Computed values

DyNi2B2 in C2/c; DFT-r2SCAN; elastic constant C11: 323 GPa; elastic constant C12: 123 GPa; elastic constant C13: 97.5 GPa; elastic constant C22: 213 GPa; elastic constant C23: 159 GPa; elastic constant C33: 296 GPa
YSc5Mg6 in Immm; DFT-r2SCAN; elastic constant C11: 110 GPa; elastic constant C12: 41.7 GPa; elastic constant C13: -0.1 GPa; elastic constant C22: 66.2 GPa; elastic constant C23: 42.0 GPa; elastic constant C33: 109 GPa
C31H32BrN3O3 in #1; r2SCAN+rVV10; elastic constant C24: -2.4 GPa; elastic constant C25: 1.0 GPa; elastic constant C26: 1.7 GPa; elastic constant C34: 0.8 GPa; elastic constant C35: 0.6 GPa; elastic constant C36: 1.3 GPa
zinc iron vanadium oxide (Zn2Fe3VO8) in #12; r2SCAN+U; elastic constant C44: 65.9 GPa; elastic constant C55: 69.0 GPa; elastic constant C66: 70.6 GPa; elastic constant C15: -18.5 GPa; elastic constant C25: 22.4 GPa; elastic constant C35: -5.0 GPa
NaMg3(HPO4)2(PO4) in #15; DFT-r2SCAN; elastic constant C11: 173 GPa; elastic constant C12: 48.7 GPa; elastic constant C13: 65.1 GPa; elastic constant C22: 217 GPa; elastic constant C23: 66.0 GPa; elastic constant C33: 208 GPa
LaPtF7 in P21/c; DFT-r2SCAN; elastic constant C44: 44.5 GPa; elastic constant C55: 36.4 GPa; elastic constant C66: 28.3 GPa; elastic constant C15: 20.4 GPa; elastic constant C25: -11.4 GPa; elastic constant C35: 3.4 GPa
barium strontium silicide (BaSrSi) in #62; DFT-r2SCAN; elastic constant C44: 7.0 GPa; elastic constant C55: 13.3 GPa; elastic constant C66: 17.8 GPa
tantalum niobium iron boride (TaNbFe2B2) in #38; DFT-r2SCAN; elastic constant C44: 120 GPa; elastic constant C55: 127 GPa; elastic constant C66: 220 GPa
intermetallic Y2IrGa2 in #12; DFT-r2SCAN; elastic constant C11: 145 GPa; elastic constant C12: 71.2 GPa; elastic constant C13: 56.2 GPa; elastic constant C22: 140 GPa; elastic constant C23: 82.4 GPa; elastic constant C33: 139 GPa
intermetallic Ni7Cu in #225; DFT-r2SCAN; elastic constant C11: 285 GPa; elastic constant C12: 177 GPa; elastic constant C44: 140 GPa
barium palladium silicide (BaPd4Si4) in #87; DFT-r2SCAN; elastic constant C16: 14.5 GPa
La5AsP4 in #71; r2SCAN+rVV10; elastic constant C11: 137 GPa; elastic constant C12: 28.0 GPa; elastic constant C13: 65.2 GPa; elastic constant C22: 175 GPa; elastic constant C23: 27.9 GPa; elastic constant C33: 137 GPa
dioxomolybdenum(VI) nitrate in #14; r2SCAN+rVV10; elastic constant C46: -1.6 GPa
intermetallic Sc4In5Al2 in #10; DFT-r2SCAN; elastic constant C46: 5.1 GPa
intermetallic Sr3La3Sn4 in #38; DFT-r2SCAN; elastic constant C44: 23.1 GPa; elastic constant C55: 29.8 GPa; elastic constant C66: 33.8 GPa
La2B3Cl in #187; DFT-r2SCAN; elastic constant C11: 179 GPa; elastic constant C12: 39.3 GPa; elastic constant C13: 39.5 GPa; elastic constant C33: 107 GPa; elastic constant C44: 37.1 GPa
BaLa2IrO6(O2) in P2/m; DFT-r2SCAN; elastic constant C46: -9.6 GPa
C13H14Co in Pc; r2SCAN+rVV10; elastic constant C44: 8.3 GPa; elastic constant C55: 10.0 GPa; elastic constant C66: 6.3 GPa; elastic constant C15: 2.1 GPa; elastic constant C25: 4.9 GPa; elastic constant C35: -1.5 GPa
intermetallic HgIn in #166; DFT-r2SCAN; elastic constant C11: 39.8 GPa; elastic constant C12: 25.1 GPa; elastic constant C13: 35.2 GPa; elastic constant C33: 64.2 GPa; elastic constant C44: 13.1 GPa; elastic constant C14: -7.8 GPa
intermetallic Sr2Ni2Ga3 in #12; DFT-r2SCAN; elastic constant C44: 58.3 GPa; elastic constant C55: 30.1 GPa; elastic constant C66: 24.9 GPa; elastic constant C15: -12.1 GPa; elastic constant C25: 2.5 GPa; elastic constant C35: 21.9 GPa
intermetallic HfIr2Pt in #123; DFT-r2SCAN; elastic constant C11: 467 GPa; elastic constant C12: 182 GPa; elastic constant C13: 209 GPa; elastic constant C33: 444 GPa; elastic constant C44: 210 GPa; elastic constant C66: 201 GPa
K4EuP2S8 in #72; r2SCAN+rVV10; elastic constant C44: 16.1 GPa; elastic constant C55: 19.7 GPa; elastic constant C66: 10.1 GPa
SrNi2O4 in P21/m; r2SCAN+U; elastic constant C46: -0.1 GPa
barium tin oxide (Ba4Sn3O10) in #139; DFT-r2SCAN; elastic constant C11: 248 GPa; elastic constant C12: 74.9 GPa; elastic constant C13: 80.0 GPa; elastic constant C33: 236 GPa; elastic constant C44: 64.3 GPa; elastic constant C66: 88.1 GPa
LiAg(BF4)2 in P-3m1; DFT-r2SCAN; elastic constant C11: 74.6 GPa; elastic constant C12: 39.0 GPa; elastic constant C13: 24.4 GPa; elastic constant C33: 46.8 GPa; elastic constant C44: 15.5 GPa; elastic constant C14: -2.7 GPa
C10H28Cl2N2O2S2 in #2; r2SCAN+rVV10; elastic constant C11: 29.7 GPa; elastic constant C12: 9.2 GPa; elastic constant C13: 13.0 GPa; elastic constant C22: 20.3 GPa; elastic constant C23: 11.4 GPa; elastic constant C33: 22.6 GPa
AgCuGaF6 in C2/c; DFT-r2SCAN; elastic constant C44: 15.3 GPa; elastic constant C55: 14.8 GPa; elastic constant C66: 19.4 GPa; elastic constant C15: 4.2 GPa; elastic constant C25: -9.8 GPa; elastic constant C35: -1.1 GPa
lanthanum silver oxide (LaAgO3) in #57; DFT-r2SCAN; elastic constant C11: 146 GPa; elastic constant C12: 76.5 GPa; elastic constant C13: 81.2 GPa; elastic constant C22: 161 GPa; elastic constant C23: 77.1 GPa; elastic constant C33: 275 GPa
intermetallic Ta2PdAl3 in #194; DFT-r2SCAN; elastic constant C11: 328 GPa; elastic constant C12: 88.8 GPa; elastic constant C13: 111 GPa; elastic constant C33: 359 GPa; elastic constant C44: 113 GPa
Sr3InAlSn2 in Imm2; DFT-r2SCAN; elastic constant C11: 92.4 GPa; elastic constant C12: 16.3 GPa; elastic constant C13: 20.8 GPa; elastic constant C22: 61.7 GPa; elastic constant C23: 17.6 GPa; elastic constant C33: 83.3 GPa
barium palladium tin antimonide (BaPdSnSb) in #63; r2SCAN+rVV10; elastic constant C11: 84.3 GPa; elastic constant C12: 42.0 GPa; elastic constant C13: 34.9 GPa; elastic constant C22: 103 GPa; elastic constant C23: 54.0 GPa; elastic constant C33: 109 GPa
intermetallic MgHfCu2 in #123; DFT-r2SCAN; elastic constant C11: 119 GPa; elastic constant C12: 72.7 GPa; elastic constant C13: 72.7 GPa; elastic constant C33: 145 GPa; elastic constant C44: 55.4 GPa; elastic constant C66: 75.3 GPa